DFT results

cobalt (Co) in Fm-3m, Ti_Co + O_i defect complex, 108-site supercell, 1.83 Å apart, sharing 3 host neighbours, O beside 3 Co; RPBE on rescaled r2SCAN geometries (remark: not checked against measurements); binding energy Eb (positive values indicate an attractive interaction) 0.142 eV
molybdenum (Mo) in Im-3m, Ti_Mo + B_i defect complex, 108-site supercell; RPBE on rescaled r2SCAN geometries (remark: not checked against measurements; the interaction reaches far, so further shells and periodic images may matter); maximum binding energy among the configurations examined (attraction positive) 0.078 eV